Calculated properties

| compound | symmetry | functional | remark | result |
|---|---|---|---|---|
| Ag1 Cu1 K2 O4 | Cmmm | r2SCAN+rVV10 | - | atomic volume 14 Å3/atom |
| CoMnO4 | I41md | a test of r2SCAN's magnetic order (no splitting calculated) | - | mean altermagnetic spin-splitting energy calculated with the HSE06 hybrid functional 0.000 eV |
| Ca2SiS4 | Pnma | DFT-HSE06 | - | ΔE_f -1.7 eV per atom |
| Br3 I5 Zr4 | Pm | HSEsol | - | atomic volume 30 Å3/atom |
| YRuGe | P-62m | DFT-r2SCAN | - | incompressibility 135 GPa |
| Re5 Si5 Th2 | Amm2 | DFT-r2SCAN | - | D_calc 12.22 g/cm3; signed distance to the hull of all other phases (positive above) 109 meV/atom; atomization energy per atom 6.48 eV per atom; electronic density of states at the Fermi level N(E_F) 0.44 per eV per atom |
| Sr3MnCrN4 | C2 | r2SCAN+rVV10 | - | computed VBM–CBM gap 0.5 eV |
| Ir1 Si3 Y1 | I4mm | DFT-r2SCAN | - | net magnetic moment μ 0.0 μB/atom |
| Ag1 As1 Br6 Fr2 | P4mm | r2SCAN+rVV10 | - | ΔE_f -1.1 eV per atom |
| Ba1 Fe1 O6 Si2 | I4/m | r2SCAN+U | - | net magnetic moment μ 0.0 μB/atom |
| Co1 O6 Pr2 Pt1 | P2₁/c | r2SCAN+U | 4f moments left out | net magnetic moment μ 0.0 μB/atom |
| Na1 Pd3 | Pm3̄m | DFT-PBE | - | ΔE_f 0.0 eV per atom |